First-principles data

| crystal | symmetry | system | functional | result | observed |
|---|---|---|---|---|---|
| rhombohedral Ge2SeS | R3m, rhombohedral | - | r2SCAN meta-GGA | DOS effective mass of electrons mde 0.88 m_0; DOS effective mass md* for holes 0.36 m_0; minimum interband spacing to the next-higher band over near-edge electron states 0.66 eV; lightest principal electron mass 0.18 m_0; m*e along the heaviest axis 0.34 m_0; splitting between the spin-up and spin-down conduction band minima 0.00 eV | - |
| orthorhombic palladium oxide (PdO2) | Pbcn, orthorhombic | (110) surface plane | r²SCAN+rVV10 | surface energy per unit area 1.05 J m-2 | - |
| rhombohedral MgB2N2 | R-3m, rhombohedral | - | r²SCAN+rVV10 | calculated density 3.41 g/cm³; formation energy with respect to competing phases 377 meV/atom; E_coh per atom 5.55 eV atom⁻¹ | - |
| tetragonal intermetallic TiBi4 | P4/mcc, tetragonal | (100) surface plane | r²SCAN+rVV10 | work function Φ 4.51 eV | - |
| cubic lanthanum gallium oxide (La3Ga5O12) | Ia-3d, cubic | - | HSE06 hybrid DFT | calculated minimum vertical gap between the valence and conduction bands 4.77 eV | - |
| ferroelectric LiNbO3 | - | - | an optimally tuned hybrid with spin-orbit coupling | calculated E_gap 5.45 eV | band gap 4.0 eV (trigonal) |
| monoclinic MoO(SO4) | P21/m, monoclinic | temperature: 300 | HSE06 hybrid DFT | proportion of heat-carrying phonon scattering due to 4-phonon interactions at 300 K (Peierls-Boltzmann equation, HSE06 hybrid functional) 39.2 %; phonon mean free path at 50% cumulative lattice thermal conductivity at 300 K (BTE, HSE06) 13.2 nm | - |
| orthorhombic magnesium niobium cobalt antimonide (MgNb2Co3Sb3) | Imm2, orthorhombic | - | r2SCAN meta-GGA | formation energy -0.40 eV atom⁻¹ | - |